First-principles data

WC-type molybdenum mononitride, +0.75% shear deformation between [1-100] and [11-20] / DFT (r2SCAN) / softest optical mode frequency at q = 0 (negative if unstable) 497.3 1/cm
TiBiSe2 (P-6m2) / DFT (PBEsol) / cell volume per atom 23.5 Å³/atom
Na2CuPS4 (I-4) / hybrid DFT (HSE06) / length of lattice vector a 6.380 Å / lattice parameter c 8.415 Å / crystal density 2.606 g/cc / average nearest-neighbor distance 2.293 Å / mean interatomic distance between sodium and its 4 nearest neighbouring atoms 2.878 Å
orthorhombic Y2CoRu3P4 (#21) / DFT (PBEsol) / softest optical mode frequency at q = 0 (negative if unstable) 108.4 1/cm